Computed values

crystal; space group; system; functional; electronic density of states near the Fermi level (within about 0.2 eV) [states/eV per atom]
niobium disulfide; #187; sheet, 4 monolayers; LDA; 0.865